Within r²SCAN+rVV10, a freestanding Hf0.5Zr0.5O2 membrane with (111) faces and 6 cation layers, derived from the monoclinic P21/c polymorph (Hf and Zr in alternate planes, bare, doped with 1 Ge for Hf per 49 Å² cell, dopants in the second cation layer) (remark: this method missed its lab check) is found to have a segregation energy from the film's middle (negative if favorable) of -0.412 eV per Ge.